Simulation summary

trigonal Sr$_2$RbNCl$_2$ [P$\bar{3}$m1, no. 164] by DFT (r2SCAN) => high-frequency dielectric constant ε$_∞$ (r2SCAN) 3.63
orthorhombic ZnYCsTe$_3$ [Cmcm, no. 63] by DFT (r2SCAN) => high-frequency dielectric constant ε$_∞$ (r2SCAN) 6.07